Simulation summary

A neutral Sn interstitial in Sn6Ge9Si (space group Cm) (32-atom cell) was studied in DFT-r2SCAN, where its density of states within about 0.4 eV of the Fermi level equals 0.125 states/eV per atom.
Within SG4, the point defect Ag_Au in A15 Ta₃Au (1 of 8 replaced) is found to have a density of states within about 0.4 eV of the Fermi level of 1.118 states/eV per atom.